Calculated properties

amorphous InGaZnO_x (In/Ga/Zn molar ratio 5/1/3), In atom (bonded to 5 O; 2.81 Å from the defect) at interstitial H (charge -1; as H on metal; nearest metals In at 1.9 Å, In at 1.9 Å, In at 2.5 Å, In at 2.8 Å and Zn at 3.3 Å) by r²SCAN (remark: not checked against measurements; a learned potential made the glass; usually not the lowest form at this charge; without the cell's charged background, about 0.2 eV higher per unit of positive charge; with the core hole its sign may differ) => initial-state In 1s binding-energy shift (relative to its element's mean in the defect-free film) 0.08 eV, initial-state In 1s binding-energy shift (relative to the same atom without the defect) 0.06 eV
amorphous InGaZnO_x (In/Ga/Zn molar ratio 2/1/2), In atom (bonded to 5 O; 2.82 Å from the defect) at an O vacancy (charge +2; the missing O was bonded to 2 In and 1 Zn; nearest metals In at 2.3 Å, In at 2.4 Å, Zn at 2.8 Å, In at 2.8 Å and In at 3.1 Å) by r²SCAN (remark: not checked against measurements; a learned potential made the glass; without the cell's charged background, about 0.2 eV higher per unit of positive charge; with the core hole its sign may differ) => initial-state In 1s binding-energy shift (relative to its element's mean in the defect-free film) 0.31 eV, initial-state In 1s binding-energy shift (relative to the same atom without the defect) 0.03 eV